Computed values

Task: estimate the DFT-PBEsol result for tetragonal Y$_3$SiN (space group P4/mbm).
Answer: largest atomic moment 0.05 μB, magnetisation 0.05 T and size of the spin polarisation at Fermi level 7 %

Task: estimate the DFT-r2SCAN result for tetragonal Ti$_2$In (space group I4/mmm).
Answer: largest atomic moment 0.66 μB, magnetisation 0.00 T, size of the spin polarisation at Fermi level 0.00 % and lead of parallel spins over the best other order -24 meV per magnetic atom

Task: estimate the DFT-r2SCAN result for triclinic V$_2$OF$_5$ (space group P1).
Answer: largest atomic moment 1.33 μB, magnetisation 0.35 T and lead of parallel spins over the best other order 4 meV per magnetic atom

Task: estimate the r2SCAN+rVV10 result for Sr2PtN2 (space group I4/mmm).
Answer: largest atomic moment 0.51 μB, magnetisation 0.00 T and lead of parallel spins over the best other order -85 meV per magnetic atom